First-principles data

* N18NiTi17 in P4/mmm, tetragonal: r²SCAN bulk elastic modulus 294 GPa
* Al13Tb4 in Im-3m, cubic: r²SCAN (remark: 4f moments left out) total magnetic moment per atom 0.00 μB/atom
* HgNa2O4Si in Pc, monoclinic: the study of doping limits (r2SCAN, against HSE06's band edges) lowest Fermi level attainable by p-type doping, referenced to the VBM 1.17 eV, n-type Fermi-level pinning position below the conduction band edge 0.63 eV
* SbSiTi in P4/nmm, tetragonal: r²SCAN rigidity modulus 98 GPa, E 229 GPa